We ran DFT (r2SCAN) on Sn2PdNa6 (space group R-3m, no. 166) and found that its energy of formation is -0.2 eV per atom.
When ScPr7Cs24O24 (space group Cm, no. 8) is calculated with r2SCAN0, the energy of formation is -2.0 eV per atom.
We ran hybrid DFT (HSE06) on Hf2HoNaO6 (space group Imm2, no. 44) and found that its energy of formation is -3.3 eV per atom.
We ran DFT (r2SCAN) on Pd5CdSe (space group P4/mmm) and found that its energy of formation is -0.3 eV per atom.
When CrZr15O32 (space group P1) is calculated with DFT (r2SCAN), the energy of formation is -3.6 eV per atom.
We ran r2SCAN+rVV10 on Hg12Li (space group Im-3, no. 204) and found that its energy of formation is -0.1 eV per atom.
We ran DFT (r2SCAN) on WLi3O4 (space group P2/c, no. 13) and found that its energy of formation is -2.3 eV per atom.
We ran hybrid DFT (HSE06) on Mg2Ge3O8 (space group C2/m, no. 12) and found that its energy of formation is -2.1 eV per atom.
We ran DFT-PBEsol on Pd2Ta3 (space group I4/mmm, no. 139) and found that its energy of formation is -0.3 eV per atom.
When Rh7Cr (space group Fm-3m, no. 225) is calculated with DFT (r2SCAN), the energy of formation is -0.1 eV per atom.
When Ti3Ge2 (space group P4/mbm, no. 127) is calculated with DFT (r2SCAN), the energy of formation is -0.7 eV per atom.
We ran DFT (r2SCAN) on In2Na2SiS6 (space group Cc, no. 9) and found that its energy of formation is -1.0 eV per atom.
We ran DFT (r2SCAN) on NiCo14 (space group P42/mnm, no. 136) and found that its energy of formation is 0.1 eV per atom.
When KSbO3 (space group R-3) is calculated with hybrid DFT (HSE06), the energy of formation is -1.6 eV per atom.
We ran DFT (r2SCAN) on VIr7N16 (space group P1, no. 1) and found that its energy of formation is 0.2 eV per atom.
When ScRbO2 (space group P63/mmc, no. 194) is calculated with DFT (r2SCAN), the energy of formation is -2.9 eV per atom.
When Cd2GeS4 (space group I-4, no. 82) is calculated with DFT (r2SCAN), the energy of formation is -0.6 eV per atom.
When Sn3Ba2O8 (space group C2/m, no. 12) is calculated with HSEsol, the energy of formation is -2.2 eV per atom.
When Ba15SrSn8O32 (space group Cm) is calculated with r2SCANh, the energy of formation is -2.6 eV per atom.
When Al3Ag2Pr (space group P6/mmm, no. 191) is calculated with DFT (r2SCAN), the energy of formation is -0.4 eV per atom.
We ran r2SCAN+rVV10 on Sr8Sb5I (space group I-4, no. 82) and found that its energy of formation is -1.4 eV per atom.
We ran DFT (r2SCAN) on 2H-silicon carbide (space group P63mc, no. 186) (spin-unpolarized) and found that its energy of formation is -0.3 eV per atom. Experiment gives SiC (phase not stated) a formation enthalpy of -65.3 kJ/mol, or -0.338 eV/atom (298 K, marked uncertain).
We ran DFT (r2SCAN) on LiCdVO4 (space group Cmcm) and found that its energy of formation is -2.2 eV per atom.
When Ca2ZrSi4O12 (space group P21/m) is calculated with DFT (r2SCAN), the energy of formation is -3.3 eV per atom.
We ran r2SCAN+rVV10 on ordered Sn0.25Ge0.75 (space group P-4m2, no. 115) and found that its energy of formation is 0.0 eV per atom.
When alpha-tungsten monoboride is calculated with DFT-PBEsol, the energy of formation is -0.4 eV per atom. Experimentally, it has a formation enthalpy of -71.1 kJ/mol (tetragonal, 298 K).
We ran HSEsol on SrMg11Zn12Se24 (space group Pm) and found that its energy of formation is -1.1 eV per atom.
When CuSiAsTe (space group Pmn21, no. 31) is calculated with DFT (r2SCAN), the energy of formation is -0.1 eV per atom.
When Er3InSe2 (space group Immm) is calculated with DFT (r2SCAN), the energy of formation is -1.5 eV per atom.
We ran r2SCAN+rVV10 on Hf2Zr2O (space group P4/mmm) and found that its energy of formation is -1.2 eV per atom.
We ran hybrid DFT (HSE06) on Ni16Ti7MoO32 (space group P-43m) and found that its energy of formation is -2.1 eV per atom.
When ZnCd2Te3 (space group Cc, no. 9) is calculated with r2SCAN+rVV10, the energy of formation is -0.5 eV per atom.